Calculated properties

trigonal Zn3MgSe2Te2 in P3m1, Fe at the Zn position (next to 1 Se and 3 Te), 1 out of 12 | MACE-MPA-0 (machine-learned potential) | ΔE_sub: 1.59 eV
Cu2ZnSnS4 in Pmn21, Ga substituting for Zn, 1 in 4 | PBEsol | ΔE_sub: 0.66 eV